{"formula": "MgZn3Sn2SO7", "sg": "P1", "case": "far pair", "xc": "HSE06", "remark": "doubtful: the reference from which the result counts may be unsound", "E_int of the pair (< 0 for attraction) [eV]": -0.397}